Compound; Space group; Theory; Result
ScTi2Ni2; P4/mbm; DFT-r2SCAN; "electrons per atom (filled shells, Sc 3d) 1.9; band centre from the Fermi level (filled shells, Sc 3d) -1.60 eV; electrons per atom (filled shells, Ti 3d) 3.0; band centre from the Fermi level (filled shells, Ti 3d) -1.79 eV; electrons per atom (filled shells, Ni 3d) 8.8; band centre from the Fermi level (filled shells, Ni 3d) -2.43 eV"
RuSeTe; P21/c, #14; DFT-r2SCAN; "electrons per atom (filled shells, Se 4p) 4.3; band centre from the valence band top (filled shells, Se 4p) -4.07 eV"
Y3Pd12Sn; P4/mmm; DFT-r2SCAN; "electrons per atom (filled shells, Y 4d) 2.0; band centre from the Fermi level (filled shells, Y 4d) -2.74 eV; electrons per atom (filled shells, Pd 4d) 9.4; band centre from the Fermi level (filled shells, Pd 4d) -2.59 eV; electrons per atom (filled shells, Sn 5s) 1.4; band centre from the Fermi level (filled shells, Sn 5s) -7.49 eV"
CoF8GaLi2; Cmmm, #65; r2SCAN+U; "electrons per atom (filled shells, F 2p) 5.7; band centre from the valence band top (filled shells, F 2p) -1.94 eV"
Ba3In4Sn7; C2/m, #12; DFT-r2SCAN; "electrons per atom (filled shells, Ba 5p) 6.0; band centre from the Fermi level (filled shells, Ba 5p) -14.33 eV; electrons per atom (filled shells, In 5s) 1.3; band centre from the Fermi level (filled shells, In 5s) -5.54 eV; electrons per atom (filled shells, In 5p) 2.1; band centre from the Fermi level (filled shells, In 5p) -3.43 eV"
CuGa2LaNi; P4/nmm, #129; DFT-r2SCAN; "electrons per atom (filled shells, Cu 3d) 9.7; band centre from the Fermi level (filled shells, Cu 3d) -3.34 eV; electrons per atom (filled shells, Ga 4s) 1.2; band centre from the Fermi level (filled shells, Ga 4s) -6.46 eV; electrons per atom (filled shells, Ga 4p) 2.4; band centre from the Fermi level (filled shells, Ga 4p) -2.62 eV"
AgCuCdSiTe4; I-4; r2SCAN+rVV10; "electrons per atom (filled shells, Si 3p) 2.5; electrons per atom (filled shells, Te 5s) 1.8; band centre from the valence band top (filled shells, Te 5s) -11.59 eV; electrons per atom (filled shells, Te 5p) 4.6; band centre from the valence band top (filled shells, Te 5p) -3.05 eV"
Cl5PuSn; P21/m, #11; r2SCAN+rVV10; "electrons per atom (filled shells, Cl 3p) 5.3; band centre from the valence band top (filled shells, Cl 3p) -3.31 eV"
ThReI; R-3m; r2SCAN+rVV10; "electrons per atom (filled shells, I 5p) 5.2; band centre from the Fermi level (filled shells, I 5p) -4.00 eV"
potassium diuranate (K2U2O7); P21/c, #14; DFT-r2SCAN; "electrons per atom (filled shells, K 3p) 6.0; band centre from the valence band top (filled shells, K 3p) -11.65 eV; electrons per atom (filled shells, U 6d) 1.7; band centre from the valence band top (filled shells, U 6d) -3.40 eV; electrons per atom (filled shells, U 5f) 2.5; band centre from the valence band top (filled shells, U 5f) -2.02 eV"
Al4Au3Ca2Mg; P-4m2, #115; DFT-r2SCAN; "electrons per atom (filled shells, Au 5d) 9.6; band centre from the Fermi level (filled shells, Au 5d) -5.46 eV; electrons per atom (filled shells, Al 3p) 2.7; band centre from the Fermi level (filled shells, Al 3p) -2.78 eV"
rocksalt barium sulfide; Fm-3m, #225; r2SCAN+rVV10; "electrons per atom (filled shells, Ba 5p) 6.0; band centre from the valence band top (filled shells, Ba 5p) -11.52 eV; electrons per atom (filled shells, S 3p) 5.5; band centre from the valence band top (filled shells, S 3p) -0.74 eV"
CuScSnS3; Cmcm; DFT-r2SCAN; "electrons per atom (filled shells, S 3p) 4.8; band centre from the valence band top (filled shells, S 3p) -3.44 eV"
Cr2V; I4/mmm, #139; DFT-r2SCAN; "electrons per atom (filled shells, V 3d) 3.9; band centre from the Fermi level (filled shells, V 3d) -1.57 eV; electrons per atom (filled shells, Cr 3d) 5.1; band centre from the Fermi level (filled shells, Cr 3d) -1.83 eV"
BiFeLa2Y; P4/mmm, #123; r2SCAN+rVV10; "electrons per atom (filled shells, La 5d) 2.5; band centre from the Fermi level (filled shells, La 5d) -2.02 eV; electrons per atom (filled shells, La 4f) 0.3; band centre from the Fermi level (filled shells, La 4f) -1.25 eV; electrons per atom (filled shells, Y 4d) 1.8; band centre from the Fermi level (filled shells, Y 4d) -1.96 eV"
Co2InIr2ZnZr2; P-4m2, #115; DFT-r2SCAN; "electrons per atom (filled shells, Zr 4d) 3.2; band centre from the Fermi level (filled shells, Zr 4d) -2.67 eV; electrons per atom (filled shells, Co 3d) 7.9; band centre from the Fermi level (filled shells, Co 3d) -1.82 eV; electrons per atom (filled shells, Ir 5d) 8.1; band centre from the Fermi level (filled shells, Ir 5d) -2.76 eV"
rubidium tetraphenylborate (C24H20BRb); I-42m, #121; r2SCAN+rVV10; "electrons per atom (filled shells, H 1s) 0.7; band centre from the valence band top (filled shells, H 1s) -5.31 eV"
C8H6ClNO2; P212121, #19; r2SCAN+rVV10; "electrons per atom (filled shells, N 2p) 3.7; band centre from the valence band top (filled shells, N 2p) -6.62 eV; electrons per atom (filled shells, Cl 3p) 5.1; band centre from the valence band top (filled shells, Cl 3p) -3.40 eV"
AgNZr2; Cmcm, #63; DFT-r2SCAN; "electrons per atom (filled shells, Zr 4d) 2.8; band centre from the Fermi level (filled shells, Zr 4d) -2.65 eV; electrons per atom (filled shells, Ag 4d) 9.7; band centre from the Fermi level (filled shells, Ag 4d) -5.15 eV; electrons per atom (filled shells, N 2p) 4.1; band centre from the Fermi level (filled shells, N 2p) -5.22 eV"
Ni2ZnAl; Fm-3m; DFT-r2SCAN; "electrons per atom (filled shells, Ni 3d) 9.0; band centre from the Fermi level (filled shells, Ni 3d) -2.11 eV; electrons per atom (filled shells, Zn 3d) 9.9; band centre from the Fermi level (filled shells, Zn 3d) -7.61 eV; electrons per atom (filled shells, Al 3p) 2.8; band centre from the Fermi level (filled shells, Al 3p) -4.24 eV"
AuNa4Pu3S8; C2/m, #12; DFT-r2SCAN; "electrons per atom (filled shells, Au 5d) 9.4; band centre from the Fermi level (filled shells, Au 5d) -4.17 eV; electrons per atom (filled shells, Pu 6d) 2.1; electrons per atom (filled shells, Pu 5f) 5.2; band centre from the Fermi level (filled shells, Pu 5f) -1.11 eV; electrons per atom (filled shells, S 3p) 4.7"
BaGeSn; P63/mmc, #194; DFT-r2SCAN; "electrons per atom (filled shells, Ge 4s) 1.6; band centre from the Fermi level (filled shells, Ge 4s) -8.76 eV; electrons per atom (filled shells, Ge 4p) 3.2; band centre from the Fermi level (filled shells, Ge 4p) -3.04 eV"
ordered Pd2Sb0.5P0.5; Cmc21, #36; DFT-r2SCAN; "electrons per atom (filled shells, P 3p) 3.5; band centre from the Fermi level (filled shells, P 3p) -5.30 eV"
NiRhZnAl; F-43m; DFT-r2SCAN; "electrons per atom (filled shells, Ni 3d) 9.0; band centre from the Fermi level (filled shells, Ni 3d) -2.19 eV; electrons per atom (filled shells, Rh 4d) 8.7; band centre from the Fermi level (filled shells, Rh 4d) -3.19 eV; electrons per atom (filled shells, Zn 3d) 9.9; band centre from the Fermi level (filled shells, Zn 3d) -7.67 eV"